DFT results

| Compound | Symmetry | Case | Theory | Remark | Result |
|---|---|---|---|---|---|
| SmOF (samarium oxyfluoride) | Pnma, No. 62 | - | DFT (r2SCAN) | - | isochoric specific heat at 298 K 0.341 J/(g K) |
| Ba$_3$WO$_6$ (tribarium tungstate) | Fm-3m, No. 225 | - | DFT (r2SCAN) | has imaginary modes | electronic permittivity 4.19; refractive index 2.05; birefringence 0.000; reflectance below the gap 0.118; electronic polarisability 21.3 Å³ per formula unit; highest polar longitudinal frequency 722 cm-1 |
| keutschite (AgCu$_2$AsS$_4$) | - | p-type carriers | HSE06 + SOC | - | Seebeck coefficient at 600 K (doping 1e+18 per cm³) 630 μV/K; Seebeck coefficient at 600 K (doping 1e+19 per cm³) 434 μV/K; Seebeck coefficient at 600 K (doping 1e+20 per cm³) 256 μV/K; Seebeck coefficient at 600 K (doping 1e+21 per cm³) 120 μV/K |
| AuAlCr$_4$S$_8$ | F-43m, No. 216 | - | r²SCAN and HSE06 | - | largest longitudinal e 0.10 C/m²; largest longitudinal d 1.1 pC/N; largest shear d 2.0 pC/N; size of hydrostatic d 0.0 pC/N; largest longitudinal g 12.0 mV m/N; largest thickness coupling k2 0.1 % |
| Na$_2$MnSiO$_4$ (sodium manganese silicate) | Pc, No. 7 | at 600 K | r²SCAN+U | - | lattice thermal conductivity within one 100 nm grain (a) 2.2 W/(m K); lattice thermal conductivity within one 100 nm grain (b) 1.7 W/(m K); lattice thermal conductivity within one 100 nm grain (c) 2.2 W/(m K) |
| CaLa$_2$Cu$_2$O$_6$ | I4/mmm, No. 139 | - | r²SCAN and HSE06 | - | static permittivity 37.7 |
| Li$_3$FeN$_2$ (lithium iron nitride) | Ibam, No. 72 | - | DFT (r2SCAN) | - | mean phonon frequency (Li) 425 cm-1; mean phonon frequency (Fe) 265 cm-1; mean phonon frequency (N) 460 cm-1 |
| chalcopyrite BeSiAs$_2$ | - | conduction-band electrons | r²SCAN + SOC | - | highest power factor over relaxation time (300 K) 12 ×10¹⁰ W/(m K² s); highest power factor over relaxation time (600 K) 36 ×10¹⁰ W/(m K² s); highest power factor over relaxation time (900 K) 69 ×10¹⁰ W/(m K² s) |
| Ba$_2$CrTaO$_6$ | Fm-3m, No. 225 | - | r²SCAN+U | - | vibrational free energy (50 K) 60 meV/atom; vibrational free energy (100 K) 58 meV/atom; vibrational free energy (200 K) 48 meV/atom; vibrational free energy (298 K) 30 meV/atom; vibrational free energy (600 K) -63 meV/atom; vibrational free energy (1000 K) -242 meV/atom |
| Y(NH$_3$)(BH$_4$)$_3$ (monoammine yttrium borohydride) | Cmc2$_1$, No. 36 | conduction-band electrons | r²SCAN + SOC | - | Seebeck coefficient at 900 K (doping 1e+18 per cm³) -676 μV/K; Seebeck coefficient at 900 K (doping 1e+19 per cm³) -477 μV/K; Seebeck coefficient at 900 K (doping 1e+20 per cm³) -279 μV/K; Seebeck coefficient at 900 K (doping 1e+21 per cm³) -90 μV/K |
| HgCd$_2$S$_3$ | Cmc2$_1$, No. 36 | conduction-band electrons | r²SCAN + SOC | - | Seebeck coefficient at 600 K (doping 1e+18 per cm³) -320 μV/K; Seebeck coefficient at 600 K (doping 1e+19 per cm³) -145 μV/K; Seebeck coefficient at 600 K (doping 1e+20 per cm³) -47 μV/K |
| Zn8TeSe7 | F-43m | - | r²SCAN + SOC | - | undoped carriers of each sign (900 K) 3e+15 per cm³ |
| Sc$_2$O$_3$ (scandium oxide) | R-3c, No. 167 | - | DFT (r2SCAN) | - | vibrational free energy (50 K) 68 meV/atom; vibrational free energy (100 K) 68 meV/atom; vibrational free energy (200 K) 62 meV/atom; vibrational free energy (298 K) 49 meV/atom; vibrational free energy (600 K) -28 meV/atom; vibrational free energy (1000 K) -184 meV/atom |
| Ba$_2$LaPaO$_6$ | P2$_1$/c, No. 14 | at 300 K | DFT (r2SCAN) | - | cubic forces at classical thermal displacements percent of harmonic 16; four phonon percent of heat carrying phonons scattering 13; tunnelling percent of conductivity 21 |
| La4NiO8 | Cmmm | holes | HSE06 + SOC | - | Seebeck coefficient at 300 K (doping 1e+18 per cm³) 715 μV/K; Seebeck coefficient at 300 K (doping 1e+19 per cm³) 517 μV/K; Seebeck coefficient at 300 K (doping 1e+20 per cm³) 320 μV/K; Seebeck coefficient at 300 K (doping 1e+21 per cm³) 134 μV/K |
| K2PtSe2 | Immm | - | r²SCAN+rVV10 and r²SCAN | - | mean longitudinal polar phonon 19 meV |
| tetragonal CsAuBr3 perovskite | #139 | - | HSE06 + SOC | - | undoped Seebeck coefficient (600 K) 1 μV/K; undoped Seebeck coefficient (900 K) 3 μV/K |
| InAl$_2$N$_3$ | Cmc2$_1$, No. 36 | - | DFT (r2SCAN) | - | vibrational free energy (50 K) 86 meV/atom; vibrational free energy (100 K) 85 meV/atom; vibrational free energy (200 K) 80 meV/atom; vibrational free energy (298 K) 68 meV/atom; vibrational free energy (600 K) 2 meV/atom; vibrational free energy (1000 K) -139 meV/atom |
| C$_3$H$_9$Li$_2$NO$_7$S | P-1, No. 2 | conduction-band electrons | r²SCAN + SOC | The electrons are so heavy that they may hop rather than move in bands, which the calculation assumes | highest power factor over relaxation time (300 K) 2.7 ×10¹⁰ W/(m K² s); highest power factor over relaxation time (600 K) 2.1 ×10¹⁰ W/(m K² s); highest power factor over relaxation time (900 K) 1.7 ×10¹⁰ W/(m K² s) |
| AgGa5Se8 | P-42m | at 300 K | r²SCAN+rVV10 | - | median free path (heat carriers) 31 nm; median speed (heat carriers) 1.6 km/s; median lifetime (heat carriers) 17 ps |
| Mg$_2$GaCr$_3$S$_8$ | R-3m, No. 166 | - | DFT (r2SCAN) | - | rms displacement at 298 K (Mg, c) 0.093 Å; rms displacement at 298 K (Mg, perpendicular to c) 0.092 Å; rms displacement at 298 K (Ga, c) 0.083 Å; rms displacement at 298 K (Ga, perpendicular to c) 0.098 Å; rms displacement at 298 K (Cr, c) 0.078 Å; rms displacement at 298 K (Cr, perpendicular to c) 0.077 Å |
| BaSn$_2$S$_3$ | P2$_1$/m, No. 11 | - | r²SCAN and r²SCAN+rVV10 | - | static permittivity 20.7 |
| ordered Ga$_{0.2}$Al$_{0.8}$P | Imm2, No. 44 | - | DFT (r2SCAN) | - | nearest neighbours (Al–P) 2.37 Å; nearest neighbours (Ga–P) 2.37 Å |
| B13N2 | C2/m | - | DFT (r2SCAN) | - | rms displacement along one axis at 0 K (B) 0.051 Å; rms displacement along one axis at 0 K (N) 0.045 Å |